| formula | space group | method | remark | result |
|---|---|---|---|---|
| PrMnO2S | P4/mmm | PET-OMat-S (machine-learned potential) | - | Hill shear modulus 54.37 GPa; modulus of elasticity (Hill average) 141.7 GPa; stiffness matrix element C11 206.6 GPa; stiffness matrix element C12 125.3 GPa; stiffness matrix element C13 50.18 GPa; stiffness matrix element C33 222.5 GPa |
| barium osmium gallium oxide (Ba2OsGaO6) | Fm-3m, no. 225 | GGA-PBEsol | not the ground state | Hill shear modulus 87.07 GPa; modulus of elasticity (Hill average) 223.1 GPa; stiffness matrix element C11 258.6 GPa; stiffness matrix element C12 125.9 GPa; stiffness matrix element C44 104.5 GPa; largest atomic spin magnetic moment 1.227 μB |
| cadmium actinium mercury germanide (CdAc4HgGe2) | R-3m, no. 166 | PET-OMat-S (machine-learned potential) | - | Hill shear modulus 13.70 GPa; modulus of elasticity (Hill average) 37.41 GPa; stiffness matrix element C11 67.27 GPa; stiffness matrix element C12 37.64 GPa; stiffness matrix element C13 34.31 GPa; stiffness matrix element C33 70.56 GPa |
| Sr2AsF | P4/mmm, no. 123 | SevenNet-l3i5 (machine-learned potential) | - | Hill shear modulus 21.33 GPa; modulus of elasticity (Hill average) 54.57 GPa; stiffness matrix element C11 75.64 GPa; stiffness matrix element C12 36.81 GPa; stiffness matrix element C13 16.77 GPa; stiffness matrix element C33 80.15 GPa |